First-principles data

## Ca2PtPd (Fm-3m), (110) surface, 4.9 Å film
HSE06 results
electronic density of states near the Fermi level (within about 0.2 eV): 0.360 states/eV per atom

## ordered Zr0.4Ti0.6O (C2/m, no. 12)
PBEsol results
E_f: -2.60 eV atom⁻¹

## WMoS2Te2 (P2/m)
optB88-vdW results
remark: doubtful: it includes the strain energy of another functional's geometry
E_f: -0.45 eV atom⁻¹

## ordered Nb2W0.5Mo2.5 (P4/mmm, no. 123)
HSE06 results
remark: doubtful: it includes the strain energy of another functional's geometry
E_f: -0.12 eV atom⁻¹

## Zn3HgCdTe5 (Cm, no. 8)
r2SCAN results
orientationally averaged effective hole mass (harmonic average): 0.196 m0

## Zn5Ag (P-62m, no. 189), B_{i}^0, 36-atom cell
HSE06 results
electronic density of states near the Fermi level (within about 0.4 eV): 0.174 states/eV per atom

## vacancy-ordered double perovskite Rb2PdI6, Rb-site K, 1 in every 8 substituted
r²SCAN+rVV10 results
substitution energy: 0.24 eV

## Al3CuAg4 (P2/m, no. 10)
MACE-MPA-0 (machine-learned potential) results
lowest optical-branch frequency at the BZ center (negative for an imaginary mode): 41.09 cm^-1